Computed values

gas-phase oxidative addition Ir(EtCp)(CO) + CH3CH2I → Ir(C2H5)(EtCp)I(CO); ωB97X-D3(BJ); r(C···I) in the product (cleaved bond) 3.27 Å; MBO of the broken C–I bond in the product 0.02; Ir–C internuclear separation for the product's new bond 2.11 Å; Mayer bond order of the new Ir-C bond in the product 0.89; Ir–I internuclear separation for the product's new bond 2.63 Å; Mayer bond order of the new Ir-I bond in the product 0.80